At the r²SCAN+rVV10 level, a free-standing (-111) film of 6 cation layers cut from monoclinic (P21/c) HfO2 (with 2 H2O taken up on each face, doped with 2 N for O and 1 O vacancy per 44 Å² cell, dopants in the outermost cation layer) (remark: not checked against measurements) shows a mean bond-vector displacement upon doping in cation plane 1 from the face nearest the dopants of 0.33 angstrom, a mean bond-vector displacement upon doping in cation plane 2 from the face nearest the dopants of 0.05 angstrom, a mean bond-vector displacement upon doping in cation plane 3 from the face nearest the dopants of 0.01 angstrom, a mean bond-vector displacement upon doping in cation plane 4 from the face nearest the dopants of 0.00 angstrom, a mean bond-vector displacement upon doping in cation plane 5 from the face nearest the dopants of 0.00 angstrom and a mean bond-vector displacement upon doping in cation plane 6 from the face nearest the dopants of 0.00 angstrom.